Calculated properties

Task: estimate the GGA-PBEsol result for Al2Au5Y (space group No. 139).
Answer: atomic volume 17.6 Å^3/atom

Task: estimate the r²SCAN result for neptunium disilicide (space group No. 15) (+3.6% strain applied along the [010] axis).
Answer: density of states within about 0.4 eV of the Fermi energy 0.699 states/eV per atom and maximum atom-resolved spin moment 3.693 μ_B

Task: estimate the TM result for VAu (space group P21/m).
Answer: atomic volume 15.3 Å^3/atom

Task: estimate the B3PW91 result for ordered Si0.5Sn0.5 (space group No. 186) (biaxially strained by +2% in the (0001) plane).
Answer: calculated bandgap 0.86 eV

Task: estimate the PET-OMat-S (machine-learned potential) result for lithium nitride (space group No. 191) (+2.4% biaxial strain in (0001), no Poisson relaxation).
Answer: energy relative to the unstrained structure 5.968 meV atom⁻¹ and mean in-plane normal stress in the tension-positive convention 3.437 GPa

Task: estimate the PET-OMat-S (machine-learned potential) result for Mn4Pt3 (space group No. 146) (remark: not the ground state).
Answer: formation enthalpy -0.20 eV atom⁻¹

Task: estimate the r²SCAN result for Sn4Au2Ni (space group No. 166).
Answer: formation enthalpy -0.09 eV atom⁻¹

Task: estimate the HLE16 result for C13H10N4Se5 (space group C2) (remark: doubtful: the cells may differ in a second way, such as a distortion that only some of them made, so their differences needn't come from the stated change).
Answer: reciprocal of the direction-averaged inverse hole effective mass 1.492 m_0

Task: estimate the LDA result for V2FeTeS5 (space group No. 8) (remark: doubtful: it includes the strain energy of another functional's geometry).
Answer: formation enthalpy -0.82 eV atom⁻¹

Q: What does HSE give for GaIn3AlN5 (space group Imm2)?
A: The electron band mass is 0.14 m_0.

Task: estimate the GGA-PBEsol result for Co2NbV3 (space group No. 123).
Answer: crystallographic density D_x 7.863 g/cm3, mean NN distance 2.531 angstrom, lattice parameter along the a axis 2.998 angstrom, c-axis length 8.544 angstrom and mean bond length between the Co site and its 14 nearest neighbours 2.691 angstrom

Task: estimate the GGA-PBEsol result for Ru7Ni (space group No. 187) (biaxially strained by -1.5% in the (10-10) plane).
Answer: reflectivity at 589 nm 69.98 %, refractive index at 589 nm 4.919, Im(ñ) at 589 nm 5.523, refractive index at 193 nm 0.781 and Im(ñ) at 193 nm 2.707